At the LDA level, a neutral Se vacancy (site 1 of 2) in Zn3S2Se in P3m1 (36-atom cell, from the pure elements) shows a defect formation energy of 3.34 eV.
At the LDA level, rhombohedral CdPbTe2 in R-3m shows a lattice constant a of 4.350 Å and a lattice constant c of 21.31 Å.
At the PBEsol level, the (1 0 0) orthorhombic RuS2 surface in Pnnm (11.3 Å thick layer) shows a mean distance to the nearest neighbour of 2.219 Å, a distance between the film's outermost nuclei of 10.67 Å and a shortest distance between two atoms of 2.105 Å.
At the PET-MAD-S 1.6 (machine-learned potential) level, orthorhombic Sn8CuAu in C222 shows a shear modulus (Hill average) of 14.42 GPa and a Young's modulus (Hill average) of 39.72 GPa.
According to PBE+D3(BJ), monoclinic InSe has a calculated band gap of 0.59 eV. As measured, InSe (γ, R3m) has a band gap of 1.29 eV.
According to PBEsol, the neutral Na vacancy in antiperovskite Na3OCl (cell size N_atoms = 35) has a net spin moment of the cell of 1 μB and a largest spin moment on one atom of 0.312 μB.
According to PBEsol, C substituting for N (next to 2 Al and 4 Ga) in Al2GaN3 in I4/mmm (1 in 15) has a lattice constant a of 2.904 Å, a lattice constant c of 12.45 Å, a mean distance from the doped site to its 6 nearest neighbours of 2.059 Å and a change in volume per atom of 0.945 %.
At the optB88-vdW level, the (1 0 0) monoclinic ordered W0.5Mo0.5Si2 surface in C2/m (11.7 Å thick layer) (remark: doubtful: it includes the strain energy of another functional's geometry) shows a surface energy of 2.41 J/m2.
According to PET-MAD-S 1.6 (machine-learned potential), In2Sc3N5 in C2/m has a bulk modulus of 191 GPa.
According to PET-OMat-S (machine-learned potential), cubic In3Na in Fm-3m has a volume of 26.8 Å³/atom.
According to LDA, the neutral Ir vacancy in tetragonal Cu7Ir in P4/mmm (cell size N_atoms = 32) has a density of states within about 0.4 eV of the Fermi level of 0.444 states/eV per atom.
According to PBE, the (11-20) hexagonal AgCo surface in P-6m2 (8.1 Å thick layer) has a surface energy of 0.89 J/m2.